According to ωB97X-D3(BJ), gaseous CoH(CO)2⁻ (doublet, anion of: dicarbonylhydridocobalt) has a Co–H distance of 1.627 angstrom, a r(Co-C) (center to ligand) of 1.772 angstrom, a ∠C–Co–C of 134 ° and a C-Co-H bond angle of 113 °.